Calculations on a 5-atom indium nucleus on the clean TaC(100) surface (unreacted with the surface) with r²SCAN+rVV10 (remark: this method missed its lab check) yield an E$_{upright}$/heaped − E$_{flat}$ of 0.33 eV. With rev-vdW-DF2, we obtain for the CH$_3$N(CH$_3$)CH$_2$CH$_2$NCH$_2$ adsorbate on the Co/Si-terminated CoSi$_2$(110) facet a shortest adsorbate-to-substrate C–Si bond distance of 1.93 angstrom, a shortest adsorbate-to-substrate N–Si bond distance of 1.74 angstrom, a longest C-N bond length in the adsorbate of 1.49 angstrom and a r(C–C) within the adsorbate of 1.52 angstrom. Calculations on a defect pair of H in an interstitial position and Si replacing In in CuAu-type InGaAs$_2$ (In and Ga in alternate (001) planes (the real alloy is mostly random), charge 0, Cs symmetry, local vibrational mode: the 2nd highest of 5, a bend or wag of H across its bond to Si) with RPBE at r²SCAN's lattice yield a harmonic wavenumber for a supercell of 64 lattice sites with single-k-point sampling of 872 1/cm. With r²SCAN on HSE06 geometries, we obtain for Mg on In's site next to Zr on In's site in bixbyite In2O3 (Ia-3) (charge +1, spin 1/2, on the In site with 6 O at a mean 2.18 Å and the In site with 6 O at a mean 2.19 Å, about C1 symmetry, nucleus: O with 1 Mg at 2.19 Å and 2 In at 2.19 to 2.29 Å, with the most spin) (remark: in a test radical the isotropic part was over 25% off the all-electron value) an isotropic part of the ¹⁷O hyperfine tensor of -80.6 MHz and a ¹⁷O dipolar hyperfine coupling T (A∥ = a$_{iso}$ + 2T) of -100 MHz. With DD-PBE0 on HSE06 geometries, we obtain for a defect pair of S replacing O and Ag replacing Zn in ZnO (charge 0, spin 1/2, about C3v symmetry, nucleus: S with 3 Zn at 2.27 Å and 1 Ag at 2.32 Å, part of the defect, 2.32 Å from the atom with the most spin) (remark: the isotropic part lacks core polarization) a ³³S Fermi contact hyperfine coupling of 45.8 MHz and a uniaxial hyperfine constant (A∥ − a)/2 of sulfur-33 of 33.0 MHz. With r²SCAN, we obtain for Cl trapped at a vacancy of Mo in Mo$_3$Si (Pm$\bar{3}$n, no. 223) (Cl next to 6 Mo and 3 Si, including the vacancy's formation, Cl taken from HCl with release of H2, removed Mo referred to the pure element) (remark: not checked against measurements) a heat of solution without zero-point correction of 5.02 eV and a heat of solution with zero-point correction of 5.02 eV. Calculations on Ca on Ga's site next to P on N's site in wurtzite GaN (P63mc) (net spin 0 μB at charge +3 and 1 μB at charge +2, in a metastable form at charge +2) with HISS (remark: it has rearranged away from the named sites; one charge is never the lowest (negative U); the same atoms are lower as another defect; this method missed its lab check) yield a transition level ε(3+/2+) measured from the VBM of 1.14 eV and a transition level ε(3+/2+) measured down from the CBM of 2.92 eV. With PBEsol on r²SCAN geometries, we obtain for one impact of a neutral 25 eV Ar atom on α-cristobalite SiO$_2$(101) with 4.9 single silanols per nm², after adding 2.5 HF per nm² (incident along the normal, aimed at a point 0.1 Å from the highest Si atom, on a line that passes 0.65 Å from F 0.4 Å above the top and 0.10 Å from Si 1.1 Å below the top, slab at 0 K, at the moment of the greatest force on the projectile) (remark: not checked against measurements; one trajectory, not a mean) a potential energy with respect to the substrate at rest and the projectile at infinite separation of 7.82 eV. Calculations on the reaction Zn(C2H5)2(g) + H* → ZnC2H5* + C2H6(g) (exchange with a surface group; the molecule's C atom bonds to the surface group's H atom, and the rest of the molecule stays on the surface) at a surface N atom on AlN(000$\bar{1}$) covered with H (H on three top atoms in four, 1.00 nm² cell) with HSE06-D3(BJ)//r²SCAN+rVV10 (remark: its k-points omit Γ, so the gap may be too wide) yield a theoretical initial band gap E$_g$ of the thin slab with its surface states of 4.03 eV, a slab HOMO energy vs. vacuum before reaction of -4.77 eV, a lowest unoccupied energy level of the starting slab with respect to vacuum of -0.75 eV, a theoretical E$_{LUMO}$ − E$_{HOMO}$ of the thin slab in the TS configuration (surface states counted) of 4.20 eV, a theoretical E$_{LUMO}$ − E$_{HOMO}$ of the thin slab after the step (surface states counted, any volatile product removed) of 4.22 eV and a highest occupied level of the slab relative to the vacuum level after the reaction and removal of any gaseous product of -5.23 eV. Calculations on a surface O atom (bonded to Hf, and to Zr of the adsorbate; 0.1 Å above the adsorbate-free surface's top heavy atom) beside the adsorbed product of the step O-H* + O-Zr(OH)3* → (O)2Zr(OH)2* + H2O (earlier: ZrCl4 binds at O-H and loses Cl as HCl, then H2O replaces the grafted group's Cl with OH, releasing HCl (three times)) on OH-terminated m-HfO$_2$($\bar{1}$11) (terminal OH: 2.3 nm⁻², bridging OH: 2.3 nm⁻²) (coverage 0.76 per nm²) with r²SCAN on r²SCAN+rVV10 geometries (remark: the product may have lower forms) yield a Q$_{Bader}$ of O (ground state) of -1.24 e and a q$_{Bader}$(O) with the core hole (hole charge included) of -0.74 e. With DD-PBE0 on HSE06 geometries, we obtain for a defect pair of a vacancy on the B sublattice and S replacing N in cubic BN (charge -1, spin 1/2, about C3v symmetry, nucleus: S with 3 B at 1.84 Å, part of the defect and with the most spin) (remark: the isotropic part lacks core polarization) a ³³S Fermi contact hyperfine coupling of 426 MHz and a uniaxial hyperfine constant (A∥ − a)/2 of sulfur-33 of 34.4 MHz. Calculations on Ag (Fm-3m) (in tension along [111], other stresses relaxed) with r²SCAN (remark: past the first instability in r2SCAN) yield a lateral strain ε$_{lat}$ parallel to [1$\bar{1}$0] at 22.5% axial extension of -3.4 %, a lateral strain ε$_{lat}$ parallel to [1$\bar{1}$0] at 23.8% axial extension of -3.5 % and a lateral strain ε$_{lat}$ parallel to [1$\bar{1}$0] at 25% axial extension of -3.6 %. Calculations on a surface O atom (bonded to 3 Zr, and to Hf of the adsorbate; 1.7 Å below the adsorbate-free surface's top heavy atom) beside the adsorbed product of the step O-H* + Hf(NEtMe)4 → O-Hf(NEtMe)3* + HNEtMe on hydroxylated m-ZrO$_2$($\bar{1}$11) termination (per nm²: 2.3 terminal OH, 2.3 μ-OH, 2.3 H$_2$O) (coverage 0.75 per nm²) with PBEsol ΔSCF on r²SCAN+rVV10 geometries (remark: its lab check passed, but had no case like this; the product may have lower forms) yield an O 1s binding energy (referenced to the vacuum level of the adsorbate-free surface, calibrated to one measured line) of 534.64 eV and an E$_B$(O 1s) − E$_B$(substrate O 1s) of -0.01 eV. Calculations on Mn on Si's site in zinc-blende SiGe (F-43m) (an ordered alloy, charge -2, spin 5/2, about Td symmetry, nucleus: Si with 4 Ge at 2.39 to 2.40 Å, 7.88 Å from the atom with the most spin, mean of 12 alike) with r²SCAN on HSE06 geometries (remark: a mean over unlike nuclei or directions; the isotropic part lacks core polarization) yield a ²⁹Si isotropic hyperfine coupling constant of -0.99 MHz and a ²⁹Si anisotropic HFCC A$_{aniso}$ (A∥ = A$_{iso}$ + 2A_aniso) of -0.14 MHz. With PBEsol + harmonic transition-state theory on rescaled r²SCAN geometries and vibrations, we obtain for P diffusing interstitially in IrO$_2$ (P4$_2$/mnm, no. 136) (in the fastest direction, along [001], under 1 bar of P2, as if the solution stayed dilute and no compound formed) (remark: not checked against measurements; one saddle of the network is mostly a move of host atoms, with an assumed prefactor; reaching this path from the most stable site may cost more) a log₁₀ of the permeability Φ (atoms m⁻¹ s⁻¹) at 100 °C of -20.7, a log₁₀ of the permeability Φ (atoms m⁻¹ s⁻¹) at 400 °C of -3.7 and a log₁₀ of the permeability Φ (atoms m⁻¹ s⁻¹) at 800 °C of 4.2. With r²SCAN on HSE06 geometries, we obtain for a defect pair of H in an interstitial position and Ca replacing Al in α-Al$_2$O$_3$ (R$\bar{3}$c, no. 167) (charge +1, spin 1/2, about C1 symmetry, nucleus: Ca with 7 O at 2.08 to 2.89 Å and 1 H at 2.15 Å, part of the defect, 3.99 Å from the atom with the most spin) (remark: the isotropic part lacks core polarization) a ⁴³Ca Fermi contact coupling of -12.8 MHz and an anisotropic ⁴³Ca hyperfine constant b (A∥ = a + 2b) of -3.52 MHz.